Simulation summary

MoTa₂Si₆ in No. 139 by MACE-MPA-0 (machine-learned potential) -> G_Hill 140.5 GPa, Young's modulus (Voigt–Reuss–Hill average) 344.5 GPa, C11 327.7 GPa, C12 157.5 GPa, C13 104.7 GPa, C33 512.5 GPa
thallium lead iodide in No. 221 by PET-OMAD-S (machine-learned potential) -> G_Hill 4.88 GPa, Young's modulus (Voigt–Reuss–Hill average) 13.51 GPa, C11 49.53 GPa, C12 4.55 GPa, C44 0.34 GPa, isotropic Poisson ratio (VRH) 0.385
Zr2SiN4 in Cc by SevenNet-0 (machine-learned potential) -> G_Hill 68.57 GPa, Young's modulus (Voigt–Reuss–Hill average) 178.6 GPa, isotropic Poisson ratio (VRH) 0.302, longitudinal sound velocity vl (polycrystalline) 6.855 km/s, aggregate shear-wave velocity VS 3.651 km/s, elastic-constant Debye temperature TD 526.2 K
spinel magnesium cobaltite, starting from the Fd-3m phase by MACE-MPA-0 (machine-learned potential) -> G_Hill 62.00 GPa, Young's modulus (Voigt–Reuss–Hill average) 163.4 GPa, energy per atom referenced to the Pmmn structure -34.79 meV per atom, isotropic Poisson ratio (VRH) 0.318, longitudinal sound velocity vl (polycrystalline) 6.893 km/s, aggregate shear-wave velocity VS 3.560 km/s
TlKAs2F12 in P-1 by PBEsol -> G_Hill 6.09 GPa, Young's modulus (Voigt–Reuss–Hill average) 15.74 GPa, isotropic Poisson ratio (VRH) 0.291, longitudinal sound velocity vl (polycrystalline) 2.206 km/s, aggregate shear-wave velocity VS 1.197 km/s
SiSn in No. 164 by PET-MAD-S 1.6 (machine-learned potential) -> G_Hill 25.77 GPa, Young's modulus (Voigt–Reuss–Hill average) 66.82 GPa, C11 81.85 GPa, C12 35.29 GPa, C13 35.67 GPa, C33 122.5 GPa
Mg5S2Se2Te in R3m by PET-OMat-S+D3(BJ) (machine-learned potential) -> G_Hill 15.08 GPa, Young's modulus (Voigt–Reuss–Hill average) 41.06 GPa, C11 70.90 GPa, C12 41.24 GPa, C13 35.64 GPa, C33 77.07 GPa
NbTaP₂ in No. 44 by PET-OMat-S (machine-learned potential) -> G_Hill 111.8 GPa, Young's modulus (Voigt–Reuss–Hill average) 282.1 GPa